amorphous InGaZnO4 quenched at 270 K/ps, O atom (neighbours Ga at 1.98 Å (which has 5 O), In at 2.07 Å (4 O), In at 2.08 Å (5 O); 3.18 Å from the defect) at an O vacancy (charge +2; the missing O was bonded to 2 In, 1 Ga and 1 Zn; nearest metals In at 2.3 Å, Zn at 2.5 Å, In at 3.0 Å, Ga at 3.3 Å and Ga at 3.4 Å) / DFT (r2SCAN) (remark: not checked against measurements; a learned potential made the glass; includes a lasting rearrangement of the glass; without the cell's charged background, about 0.2 eV higher per unit of positive charge; with the core hole its sign may differ) / O 1s XPS binding energy shift (initial-state approximation) referenced to the mean of all O sites in the defect-free film: 0.06 eV / O 1s binding energy shift in the initial-state approximation, relative to the same atom without the defect: -0.41 eV
wurtzite Ga0.67Sc0.33N(0001) film sandwiched between N-terminated NbN(111) electrodes under short-circuit conditions, tFE = 8 cation layers, ordered alloy (minority-cation zigzag chains), B1-NbN strained to match the FE, single domain, abrupt electrode/FE interfaces / PBEsol on r2SCAN+rVV10 geometries (remark: the same calculation in r2SCAN+rVV10 missed its lab check; the electrode is strained by up to 6.2%; an electrode reconstructed; includes any change in the interface's bonding) / change in electron Schottky barrier height on polarization reversal (P away from minus toward the electrode): 0.50 eV
tetragonal (P42/nmc) phase of HfO2 doped with Be on 3.12% of cation sites, with 1.56% of the O sites vacant for charge compensation, no applied stress, one SQS realization with cell contents Hf31BeO63 / r2SCAN+rVV10 (remark: not checked against measurements; the tetragonal cell is distorted, and is tetragonal only on average; the cell is held, and may deform if free) / average ion-clamped dielectric constant ε∞: 4.66
unmodified HfO2(-111) in the monoclinic phase, ordered monolayer of the phosphonic acid C2H7O3P (R-PO(OH)2 → RPO3H* + H*, R = ethyl, H* on a surface anion), 4.58 molecules/nm², 2 per cell / optB88-vdW on rev-vdW-DF2 geometries (remark: not checked against measurements; a proton has passed between the heads, so the equation gives their average form) / average reaction energy per adsorbate (uncoated surface and gas as reference, negative = favourable): -3.07 eV
pristine Al(111), Cl atom (in Cl4Mo; bonded to Mo, and to Al of the surface; one of 2 alike) of the adsorbed product of the step MoCl5 → MoCl4* + Cl*, areal coverage of 0.91 per square nanometer / RPBE ΔSCF on r2SCAN+rVV10 geometries (remark: its lab check passed, but had no case like this; the product may have lower forms) / BE(Cl 2p3/2) relative to the Fermi edge with single-line experimental calibration: 198.94 eV
atomic O adsorbed on bare NiAl(110), coverage 1.08 per nm² / r2SCAN+rVV10 / deformation energy of the substrate: 0.19 eV / interaction energy of the deformed adsorbate and surface: -6.30 eV / nonlocal vdW term of the adsorption energy: -0.08 eV / ΔE_ZPE on adsorption: 0.08 eV / highest-frequency harmonic mode of the adsorbate: 637 cm-1
amorphous In-Zn oxide (In:Zn = 1:2), O atom (bonded to 1 In and 3 Zn; 3.10 Å from the defect) at an O vacancy holding two H (charge 0; as two H on metals; the missing O was bonded to 2 In and 2 Zn; nearest metals Zn at 1.9 Å, In at 2.1 Å, In at 2.2 Å, Zn at 3.0 Å and Zn at 3.3 Å) / LAK on r2SCAN geometries (remark: such values missed their lab check; a learned potential made the glass) / C_Q(¹⁷O): 2.07 MHz
the aqueous cleavage of the Si-O bond of Si(OH)3-OSn(OH)3 (a cluster model of a silicate of Sn) by water, 3 further explicit waters, in pure water, associative path / r2SCAN-D4/SMD//B3LYP-D4 (remark: this method missed its lab check; the metal has fewer neighbors than in many solids, so may react far more easily than its film; the metal may hold too few waters; forms with a further bridge, which can be much lower, were left out) / activation free energy at 25 °C (largest rise from the reactants or any earlier minimum): 61.3 kJ mol⁻¹ / log10(k_Eyring/s⁻¹) per bond at 25 °C in pure water: 2.1
cubic copper (Fm-3m, #225), Ca on Cu's site at the extrinsic stacking fault on (111) / DFT (r2SCAN) (remark: this method missed its lab check) / change in fault energy per 1% of sites, estimated for a dilute random solid solution: -4.9 mJ/m²
CsCl-type PdCu / RPBE (remark: not checked against measurements) / resistivity–mean free path product, constant-λ approximation: 10.2 ×10⁻¹⁶ Ω m²
AgCl(100) surface, top Ag atom (originally bonded to 4 Cl) carrying 1 PMe3, simulation cell with a 1.81 nm² cross-section parallel to the surface / r2SCAN+rVV10 (remark: the whole slab distorted, so it may not be the real surface) / q_Bader(Ag): 0.42 e / total Bader charge of the ligands: 0.33 e / Δz of the Ag atom (positive outward): 0.23 angstrom / minimum Ag-surface bond length: 2.50 angstrom / CN of Ag to the surface (remaining bonds, excluding ligands): 1
a shorted capacitor of monoclinic (P21/c) Hf0.5Zr0.5O2 (001) between Si-ended CoSi2(001) electrodes, 8 cation planes thick, ordered alloy, clamped to the polar phase's lattice, twofold axis a along the polar phase's long axis, fluorite-type CoSi2 strained to fit the film, abrupt single-domain model / LDA on r2SCAN+rVV10 geometries (remark: the same calculation in HSE06 missed its lab check; the electrode is strained by up to 5.1%) / average electron Schottky barrier of the top and bottom interfaces: 0.49 eV / valence band offset to the electrode Fermi level, averaged over both interfaces: 3.25 eV
second intermediate in the aqueous cleavage of the Si-C bond of SiF3-CH3 (a cluster model of a low-k organosilicate) by HF2⁻, 6 further explicit waters, etchant at 1 mol/L, associative path; at this point: adduct / B3LYP-D4/C-PCM / Si(central)–C(leaving) bond length: 1.909 angstrom
4H-silicon carbide, H in an interstitial position next to Cl on the C site, 4H polytype, charge state +2, point group Cs / DFT (r2SCAN) (remark: the structure may be metastable in r2SCAN) / bond length r(H–Si) in the defect centre: 1.470 angstrom / total spin magnetic moment: 0 μ_B
gas-phase dissociative ionization e⁻ + NHtBu → tBu⁺ + NH + 2 e⁻, parent molecule: tert-butylaminyl radical / CCSD(T)//ωB97X-D3(BJ) (remark: not checked against measurements) / 0 K thermochemical limit for the reaction: 10.10 eV
tetragonal Ba3Ir4Ge16 (I4/mmm, #139), after r2SCAN structural relaxation / r2SCAN + Boltzmann transport with a constant mean free path (remark: not checked against measurements) / Δρ⊥/ρ0 (orbital, averaged over three axes, Bλ = 100 T·nm): 7.8 % / Δρ⊥/ρ0 (orbital, averaged over three axes, Bλ = 1000 T·nm): 170 % / longitudinal orbital magnetoresistance Δρ/ρ at Bℓ = 100 T nm, averaged over three axes: 3.4 % / longitudinal orbital magnetoresistance Δρ/ρ at Bℓ = 1000 T nm, averaged over three axes: 34 %
noncrystalline SiO2 with a surface Si-CH3 concentration of 4.1 per nm², reaction Ru(tmm)(CO)3 → RuC7H6O3(CH3)* (in which the surface's Si-C bond parts, with what it took from the surface in brackets; Ru(tmm)(CO)3 = tricarbonyl(trimethylenemethane)ruthenium), cell footprint 1.45 nm² / r2SCAN+rVV10 (remark: not checked against measurements; may include the release of crowding strain; one patch of a glass that a learned potential made; the slab may have a lower form) / adsorbed-product state energy with respect to the isolated reactants: 0.06 eV
SnO2 (P42/mnm) doped on the Sn site at an atomic ratio Ge/(Ge+Sn) of 6.25% (1.7×10²¹ cm⁻³), neutral dopants arranged periodically, fixed undoped r2SCAN cell, without spin-orbit interaction / HSE06 on r2SCAN geometries (remark: not checked against measurements) / conduction band velocity renormalization v/v_undoped at the nominal Fermi level for one electron per dopant (corrected for Brillouin-zone folding): 1 / retained spectral weight (unfolded conduction band, at the level for 1 electron/dopant): 99 % / Ge-projected weight of the conduction band at the EF expected for one electron per dopant: 3.7 % / replaced-atom character of the undoped conduction band at the energy corresponding to a filling of one electron per dopant: 3.3 %
gas-phase release of a singly charged chlorine cation from LaCl2(SH)⁺ to form LaCl(SH) / ωB97M-V//ωB97X-D3(BJ) (remark: not checked against measurements) / dissociation energy D_0: 9.48 eV
wurtzite AlN (P63mc), Zr on Al's site next to a vacancy of Al, in its lowest form at each charge / DFT (r2SCAN) (remark: not checked against measurements) / relaxation volume (charge state -2, electron reservoir at the VBM): 10.8 Å3 / relaxation volume of the defect with charge -2, electron chemical potential at the CBM: -2.7 Å3 / dE_f/dε_∥ ((001) biaxial strain, tension positive, charge state -2, EF = E_VBM): -644 meV/% / dE_f/dε for uniaxial stress ∥ [100] (ε > 0 in tension, q = -2, EF = E_VBM, min. over orientations): -249 meV/% / max. dE_f/dε over orientations (uniaxial stress ∥ [100], tensile ε > 0, q = -2, EF = E_VBM): -220 meV/%
RuOF(ads) → RuF(ads) + O(ads) on Ru(0001) at a N precoverage of 5.9 nm⁻², 1.02 nm² of surface per periodic cell / rev-vdW-DF2 / Ru-O bond length in the transition state (breaking bond): 2.23 angstrom / abs(ν_imag) at the TS, rigid slab: 52 cm-1 / transition-state net Bader charge of the adsorbate: -0.42 e / zero-point energy correction to the forward activation energy: -0.01 eV
Sc-doped polar orthorhombic Hf0.5Zr0.5O2 (Pca2₁) with Sc on 6.25% of cation sites and charge-compensating vacancies on 1.56% of O sites, (111) film, biaxial strain ε = +1%, one quasi-random cation arrangement in a Hf15Zr15Sc2O63 cell / DFT (LDA) (remark: not checked against measurements) / calculated Eg (counting any defect levels): 3.47 eV
tetragonal LaPd2Sb2 (P4/nmm, #129), after r2SCAN structural relaxation / LAK + Boltzmann transport with a constant mean free path (remark: the same calculation in r2SCAN missed its lab check) / single-band carrier concentration at 295 K from the absolute value of the mean RH: 2.24 ×10²² cm⁻³ / Hall mobility at 295 K normalized to a 1 nm mean free path: 1.31 cm² V⁻¹ s⁻¹
decomposition of adsorbed CHCC to adsorbed CH and adsorbed C2 on Co/Si-terminated CoSi(100) / harmonic transition-state theory on optB88-vdW//rev-vdW-DF2 (remark: the same calculation in rev-vdW-DF2 missed its lab check on barriers) / log10 of the forward rate coefficient in s⁻¹ at 200 °C: -3.8 / log10 of the forward rate coefficient in s⁻¹ at 300 °C: -0.8 / log10 of the forward rate coefficient in s⁻¹ at 400 °C: 1.3 / log10 of the reverse rate constant in s⁻¹ at 300 °C, per site at unit coverages: 3.4
diamond cubic silicon (Fd-3m, #227), substitutional Co atom, charge -1, spin 1, about Cs symmetry, nucleus: Si with 4 Si at 2.35 to 2.36 Å, 5.93 Å from the atom with the most spin, mean of 4 alike / DD-PBE0 on HSE06 geometries / integrated spin magnetization in the atom's Voronoi volume: 0.016 electrons
bare (0001) surface of α-Al2O3, ordered monolayer of the carboxylic acid C3H6O2 (R-COOH → RCOO* + H*, R = ethyl, H* on a surface anion) / BEEF-vdW on rev-vdW-DF2 geometries (remark: not checked against measurements; a small difference, which magnifies errors; at one density or more, a surface atom has sunk, which raises the work function, and another form may be as low) / ΔE_rxn per additional molecule for a coverage change from 2.56 to 3.41 nm⁻² (exothermic if negative): -2.2 eV / ΔE_rxn per additional molecule for a coverage change from 3.41 to 5.11 nm⁻² (exothermic if negative): -1.7 eV
reactant complex for gas-phase oxidative addition of NH3 to RhH(CO)3 to give RhH2(NH2)(CO)3, 2S+1 = 1 / PW6B95-D3(BJ)//ωB97X-D3(BJ) (remark: not checked against measurements) / H_rel (298 K, separated reactants as zero): -30.9 kJ mol⁻¹
hydroxylated rutile SnO2(110) with terminal OH at 4.7 nm⁻² and bridging OH at 4.7 nm⁻², reaction O-H* + InCl3 → O-InCl2* + HCl (first ligand exchange), cell cross-section 1.29 nm² parallel to the surface / transition-state theory on rev-vdW-DF2//r2SCAN+rVV10 (remark: r2SCAN+rVV10 missed its lab check on barriers; other bonds change too; sensitive to the slab's thickness; the products lie above the transition state) / log10 of the gas-surface reaction rate in s⁻¹ per free site at a reactant gas pressure of 1 Torr and 300 °C: 4.5 / log10 of the gas-surface reaction rate in s⁻¹ per free site at a reactant gas pressure of 1 Torr and 400 °C: 3.9 / log k (base 10, s⁻¹) referenced to the adsorbed state, T = 100 °C: 1.4 / log k (base 10, s⁻¹) referenced to the adsorbed state, T = 200 °C: 3.8 / log k (base 10, s⁻¹) referenced to the adsorbed state, T = 300 °C: 5.3 / log k (base 10, s⁻¹) referenced to the adsorbed state, T = 400 °C: 6.4
silicon at the coincidence interface joining Cu(111) to a graphene bilayer, one solute atom per 0.66 nm², matched at 12:13 surface cells, rotated by 16.1°, graphene strained by -1.5% and -1.5% / rev-vdW-DF2 (remark: not checked against measurements; an idealized interface, with no sites tried inside the graphene) / segregation energy at the preferred site with respect to the substitutional position in bulk Cu (negative = exothermic): -0.33 eV
Si dangling bond back-bonded to two N and one O near the Si4O5N2/Si(001) interface, 1.9 Å into the amorphous Si4O5N2 from interface 1, total charge 0, reaction: Si• + H2 → Si-H + H / hybrid DFT (HSE06) (remark: one path at one site in one model; not checked against measurements) / energy barrier from the initial state to the transition state: 0.63 eV / ETS − EFS: 0.17 eV / reaction energy: 0.46 eV
wurtzite AlN with Gd on 33.3% of the cation sites, (0001) film at +3% biaxial strain, one quasi-random Al32Gd16N48 cell, single domain / r2SCAN+rVV10 (remark: this method missed its lab check) / effective thin-film piezoelectric coefficient d33,f (substrate-clamped, along the surface normal): 10.75 pm/V
monolayer GeSe (SnS type), at +4% strain along the armchair axis with the other axis held, in a form with the cell's two metals shifted opposite ways, on the polar form's lattice / DFT (LDA) (remark: not checked against measurements) / total energy minus that of the polar form: 88.45 meV per 4-atom cell